With PBEsol with a finer k-mesh on r²SCAN+rVV10 geometries, we obtain for a zero-bias MIM junction of FE Hf<sub>0.5</sub>Zr<sub>0.5</sub>O<sub>2</sub>(001) (Pca2_1) with W(110) on both sides (8 cation planes thick, ordered alloy, bcc W strained to fit the film, abrupt single-domain model, polarization counted from cubic fluorite, with W in place of all the outermost cations and 1 O added for each outermost cation at its top interface) (remark: not checked against measurements) a net energy change on reversing the polarization from down to up of -0.29 J m-2.

Calculations on a shorted capacitor of tetragonal (P4mm) PbTiO3 (001) between Pt(001) electrodes (17 cation planes thick, ending in PbO, fcc Pt strained to fit the film, single domain, with Ba in place of all the outermost cations at its top interface) with RPBE on r²SCAN+rVV10 geometries (remark: not checked against measurements; an interface reacted) yield a net energy change on reversing the polarization from down to up of 0.73 J m-2.

With PBEsol with a finer k-mesh on r²SCAN+rVV10 geometries, we obtain for a tetragonal P4mm PbTiO<sub>3</sub>(001) slab between two Rh-terminated RhAl(001) contacts held at the same potential (16 cation planes thick, ending in TiO2 below and PbO above, CsCl-type RhAl strained to fit the film, abrupt single-domain model) (remark: not checked against measurements; the electrode is strained by up to 7.8%) a net energy change on reversing the polarization from down to up of -0.51 J m-2.

With r²SCAN+rVV10, we obtain for a P4mm PbTiO<sub>3</sub>(001) slab between two SrO-terminated SrRuO<sub>3</sub>(001) electrodes held at the same potential (17 cation planes thick, ending in TiO2, cubic perovskite SrRuO3 strained to fit the film, abrupt single-domain model, with Sn in place of all the outermost cations at its top interface) (remark: not checked against measurements) a net energy change on reversing the polarization from down to up of 0.32 J m-2.